* Mg7NiO8 (P4/mmm), neutral O vacancy (site 3 of 4), 32-atom cell: r²SCAN mean outward NN displacement Δr around the defect 0.014 angstrom, maximum atomic displacement in the host lattice 0.018 angstrom
* AgCsCl₃ (I4/mmm, no. 139), neutral Ag vacancy defect (Vac(Ag)) (4-fold site), 40-site supercell: r²SCAN mean outward NN displacement Δr around the defect 0.301 angstrom, maximum atomic displacement in the host lattice 0.301 angstrom
* HCoO2 (R-3m), neutral Co vacancy, 64-atom cell: r²SCAN (remark: doubtful: the cell's symmetry or starting geometry may have kept it from a lower structure) mean outward NN displacement Δr around the defect 0.129 angstrom, maximum atomic displacement in the host lattice 0.180 angstrom
* ordered Hf₁.₅Zr₀.₅Rh (P4/mmm, no. 123), neutral Zr-on-Hf antisite defect (Zr(Hf)) (13-fold site), 24-site supercell: r²SCAN mean outward NN displacement Δr around the defect 0.009 angstrom, maximum atomic displacement in the host lattice 0.016 angstrom
* In2GaAl2As5 (Imm2), neutral Al-on-In antisite (site 1 of 2), 30-atom cell: r²SCAN mean outward NN displacement Δr around the defect -0.142 angstrom, maximum atomic displacement in the host lattice 0.143 angstrom
* SbSBr (Pnma), neutral Sb-on-S antisite, 24-atom cell: r2SCAN+D3(BJ) mean outward NN displacement Δr around the defect 0.057 angstrom, maximum atomic displacement in the host lattice 0.228 angstrom
* AgPd₂Zr (P4/mmm, no. 123), neutral Ag vacancy defect (Vac(Ag)), 32-site supercell: r²SCAN mean outward NN displacement Δr around the defect -0.042 angstrom, maximum atomic displacement in the host lattice 0.108 angstrom
* ScCu9In2 (C2/m), neutral Cu vacancy (site 3 of 3), 36-atom cell: r²SCAN mean outward NN displacement Δr around the defect -0.047 angstrom, maximum atomic displacement in the host lattice 0.103 angstrom